Computed values

A sheet of SiSb2Te4 (R-3m) (1 layer) was studied in optPBE-vdW, where its average electron effective mass equals 0.09 m₀.

Within LDA, P substituting for O (next to 2 Ba and 2 La) in BaLa2O4 (Cmcm) (12.5% P) (remark: doubtful) is found to have a net spin magnetic moment per cell of 0.141 μB and a maximum atom-resolved spin moment of 0.048 μB.

An atomically thin sheet of MnTe₂ (manganese telluride) (P3̄m1) (3 layers thick) was studied in HSEsol, where its maximum atom-resolved spin moment equals 4.076 μB.

Within r2SCAN, the point defect Ga_{Zn} in Ag₂ZnCl₄ (silver zinc chloride) (I4̄) (1 of 5 replaced) is found to have a net spin magnetic moment per cell of 1 μB and a maximum atom-resolved spin moment of 0.306 μB.

The (100) surface of W2Al5 (P4/mbm) (18.2 Å film) was studied in PBEsol, where its electron work function equals 4.58 eV.

Within LDA, Y₃NpSb₄ (yttrium neptunium antimonide) (Pm3̄m) (remark: doubtful: it includes the strain energy of another functional's geometry) is found to have a formation energy referenced to the Fm3̄m phases of NpSb and YSb of 12.75 meV/atom.

Within PBEsol, a (110)-oriented surface of RhIr₂Te₆ (rhodium iridium telluride) (C2/m) (7.9 Å thick film) is found to have a surface energy σ of 1.16 J/m^2.

Within HSE06, Zn₂Hg₂Se₃Te (R3m) is found to have a calculated HOMO-LUMO gap of 0.061 eV.

Within r2SCAN, Ti₆O (titanium oxide) (C2/m) is found to have an average DOS within approximately ±0.4 eV of the Fermi level of 0.802 states/eV per atom.

A neutral Mn vacancy in Hf2Mn3Ge (R-3m) (24-atom cell) was studied in PBEsol (remark: doubtful: the cells may be in different spin or electronic states, so their differences needn't come from the stated change), where its spin polarization near the Fermi level equals 2.31 %, its net spin magnetic moment per cell equals 1.474 μB and its maximum atom-resolved spin moment equals 1.082 μB.

Within r2SCAN, the point defect S_{Se} (site 1 of 3) in Sn₅TeSe₅ (P1̄) (1 of 15 replaced) is found to have an average of the 4 shortest interatomic distances from the doping site of 2.805 angstrom.

The (010) surface of Ru3Co2Ni2 (Cm) (3.9 Å film) was studied in PBEsol, where its average DOS within approximately ±0.2 eV of the Fermi level equals 1.582 states/eV per atom, its spin polarization near the Fermi level equals -16.41 % and its maximum atom-resolved spin moment equals 1.681 μB.